Calculated properties

Crystal & Case & Functional & Remark & Forward barrier from the adsorbed state [eV] & E(TS) − E(separated reactants) [eV] & Reverse activation energy relative to the adsorbed products [eV] \\
\hline
low-cristobalite SiO2(101) carrying 4.9 single (Q³) SiOH groups per 100 Å² & reaction O-BH2* + H2O → O-BH(OH)* + H2 (co-reactant's ligand exchange; following O-H* + BH3 → O-BH2* + H2; the grafted B is bonded to one O of the surface), simulation cell of area 1.63 nm² & rev-vdW-DF2//r2SCAN+rVV10 & r2SCAN+rVV10 missed its lab check on barriers & 0.71 & -0.15 & 1.26 \\